Computed values

Crystal & Symmetry & Case & Functional & Remark & Result \\
\hline
YCrNbO$_{6}$ & P2/c, no. 13 & - & r2SCAN+U & - & cell volume per atom 12 Å³ per atom \\
SiTeS4 & P1 & - & r2SCAN+rVV10 & - & enthalpy of formation -0.4 eV per atom \\
La$_{3}$CuO$_{5}$ & P2$_{1}$/m, no. 11 & - & r2SCAN+rVV10 & - & cell volume per atom 17 Å³ per atom \\
Mo$_{2}$O$_{3}$ & R$\bar{3}$c, no. 167 & - & r2SCAN+U & - & volumetric mass density 6.62 g/cc \\
ZrCoPd2 & Cm & - & DFT-r2SCAN & the magnetic order is undecided & maximum local moment m$_{max}$ 1.64 μ_B; μ$_{0M}$ 0.00 T; spin polarization ratio at the Fermi energy (absolute value) 0.00 %; magnetic energy difference ΔE = E$_{other}$ − E$_{FM}$ (lowest-energy other order) -7 meV per magnetic atom \\
Co$_9$MnZrLu$_5$Si$_2$ & P3m1, No. 156 & bands: pbesol & PBEsol+Gutzwiller & - & DFT+Gutzwiller mass renormalization 1.16; Sommerfeld constant per mole of formula units from the Gutzwiller method 47.3 mJ/(mol K²); Gutzwiller rms local moment √⟨m_z²⟩ at the most magnetic site 2.00 μ_B \\
Fe2Rh & I4/mmm & - & DFT-r2SCAN & - & bulk modulus B$_{0}$ 201 GPa \\
Cu$_{2}$ZnMnIn$_{2}$O$_{6}$ & Pc, no. 7 & - & r2SCAN+U & - & maximum local moment m$_{max}$ 4.00 μ_B; μ$_{0M}$ 0.00 T; magnetic energy difference ΔE = E$_{other}$ − E$_{FM}$ (lowest-energy other order) -50 meV per magnetic atom \\
BaOsO$_{3}$ & Pm$\bar{3}$m, no. 221 & - & DFT-r2SCAN & - & G-modulus 100 GPa; Young's modulus 256 GPa \\
Al$_{2}$SiN$_{3}$ & Pnnm, no. 58 & - & DFT-r2SCAN & - & cell volume per atom 11 Å³ per atom \\
In$_{2}$V$_{2}$Te$_{5}$ & P6$_{3}$/mmc, no. 194 & - & r2SCAN+rVV10 & - & cell volume per atom 30 Å³ per atom \\
SbTe3 & Im-3m & no spin & r2SCAN+rVV10 & - & theoretical bandgap 0.0 eV \\